First-principles data

## first intermediate along the aqueous pathway in which H2O2, its O-O bond kept, cleaves the Ge-O bond of Ge(OGeH3)(OH)2-OGeH3 (GeO2 cluster), 3 further explicit waters, etchant at 1 mol/L, associative path; at this point: adduct
ωB97M-V/SMD//B3LYP-D4 results
WBI(Ge–O_leaving): 0.55

## the third intermediate in the aqueous cleavage of the Ge-O bond of Ge(GeH3)(OH)2-OGeH3 (a cluster model of germanium's native oxide) by HF, 3 further explicit waters, etchant at 1 mol/L, associative path; at this point: adduct
ωB97M-V/SMD//B3LYP-D4 results
WBI(Ge–O_leaving): 0.36
IAO charge on the central Ge atom: 1.36 e
charge of the departing O atom in the intrinsic atomic orbital basis: -0.80 e
bond order (Wiberg) of the new Ge–F linkage: 0.47

## second intermediate in the aqueous cleavage of the Ge-O bond of Ge(OH)3-OSiH3 (a cluster model of SiGe's oxide) by acid hydrolysis with H3O⁺, 2 further explicit waters, etchant at 1 mol/L, associative path; at this point: adduct
ωB97M-V/SMD//B3LYP-D4 results
WBI(Ge–O_leaving): 0.45
IAO charge on the central Ge atom: 1.76 e
charge of the departing O atom in the intrinsic atomic orbital basis: -0.84 e

## the second intermediate in the aqueous cleavage of the Ge-O bond of Ge(OH)3-OGe(OH)3 (a cluster model of GeO2) by H3PO4, 2 further explicit waters, etchant at 1 mol/L, associative path; at this point: adduct
ωB97M-V/SMD//B3LYP-D4 results
WBI(Ge–O_leaving): 0.34
IAO charge on the central Ge atom: 1.75 e
charge of the departing O atom in the intrinsic atomic orbital basis: -0.80 e

## Int-1 of uncatalysed aqueous hydrolysis of Ge–O in the GeO2 model cluster Ge(OH)3–OGe(OH)3, 4 further explicit waters, in pure water, associative path; at this point: adduct
ωB97M-V/SMD//B3LYP-D4 results
WBI(Ge–O_leaving): 0.71
IAO charge on the central Ge atom: 1.73 e
charge of the departing O atom in the intrinsic atomic orbital basis: -0.95 e

## GeF3-OSi(OH)3 cluster (model of a silicate of Ge) at the second transition state of aqueous Ge-O cleavage by H3PO4, 3 further explicit waters, etchant at 1 mol/L, associative path; at this point: H transfer
ωB97M-V/SMD//B3LYP-D4 results
WBI(Ge–O_leaving): 0.75
IAO charge on the central Ge atom: 1.92 e
charge of the departing O atom in the intrinsic atomic orbital basis: -0.97 e

## the first transition state in the aqueous cleavage of the Ge-O bond of Ge(OH)3-OSiH3 (a cluster model of SiGe's oxide) by HF2⁻, 1 further explicit water, etchant at 1 mol/L, associative path; at this point: Ge-F forms
ωB97M-V/SMD//B3LYP-D4 results
WBI(Ge–O_leaving): 0.67
IAO charge on the central Ge atom: 1.75 e
charge of the departing O atom in the intrinsic atomic orbital basis: -1.00 e
Ge-F Wiberg bond order (forming bond): 0.17